orthorhombic Ga₂Al₆SiN₇ [Fmm2], near configuration by DFT-PBEsol -> shortest distance between the two Si atoms 2.421 Å